Au8Pb3Ge (P-4m2, No. 115) / r2SCAN / enthalpy of formation 0.03 eV/atom
Ba2SrTi3O9 (P3m1) / PBEsol / enthalpy of formation -3.23 eV/atom
ZnHg3S2Te2 (P3m1, No. 156) / SevenNet-0 (machine-learned potential) / enthalpy of formation -0.24 eV/atom
GePb2SiC3Sn (Pmm2, No. 25) / MACE-MPA-0 (machine-learned potential) / enthalpy of formation 0.78 eV/atom
AlGa3P4 (P-43m, No. 215) / LDA / enthalpy of formation -0.44 eV/atom
Sb4Te5Se (Pm, No. 6) / PBE+D3(BJ) / enthalpy of formation -0.14 eV/atom
Hf2Zr2N3 (R3m, No. 160) / PBE / enthalpy of formation -1.50 eV/atom
NaLi5 (P-3m1, No. 164) / LAK (remark: doubtful: it includes the strain energy of another functional's geometry) / enthalpy of formation 0.03 eV/atom